At the r²SCAN+U level, TaNiLi4O6 in C2 shows an effective mass of electrons of 4.30 m₀.
At the DFT (r2SCAN) level, AlIn3O6 in R-3 shows a Pugh's ductility index (B/G) of 2.31, a speed of sound (longitudinal) of 6.60 km/s, a sound velocity vT (shear mode) of 3.46 km/s, a Debye-averaged speed of sound of 3.87 km/s, a Debye temperature of 505 K and a minimal lattice thermal conductivity (k_min) of 1.4 W m-1 K-1.